DFT results

Formula, Space group, Case, Functional, Result
TcRe2O8Cl2, P-1, -, r²SCAN+rVV10, net magnetic moment μ 0.00 μ_B/atom
AlPt2La, P6_3/mmc, -, r2SCAN, mean atomic volume 20.9 A^3/atom
Tc3Ta, Pm-3m, without spin polarization, r2SCAN, crystal density 12.97 g/cm^3; energy of cohesion 6.65 eV atom⁻¹; DOS(EF) 1.075 per eV per atom
BiPbZnY2, P6_3/mmc, -, r2SCAN, mean atomic volume 27.1 A^3/atom
Au2ZnAl, P4/mmm, -, PBE, mean atomic volume 18.8 A^3/atom
SnGe4Te5, R3m, -, PBE, crystal density 5.97 g/cm^3; energy relative to the most stable decomposition products 7 meV per atom; energy of cohesion 3.14 eV atom⁻¹
Ag2CuS3, R3m, -, "a learned potential, on a structure that the potential relaxed and DFT didn't", "volume of the MLFF-optimized structure without DFT optimization 20.16 A^3/atom; E_f (MLIP energy and geometry, not DFT-relaxed) -0.044 eV atom⁻¹; MLP-predicted formation energy with respect to competing phases for a structure relaxed by the MLP only, without DFT 78 meV per atom"
CuDy2RbSe4, Cmcm, -, r2SCAN, enthalpy of formation -1.76 eV atom⁻¹